Sc$_3$HfAl$_2$Rh$_6$ [Immm] by GGA-PBEsol => mean distance from Al to its 8 nearest neighbours 2.708 Å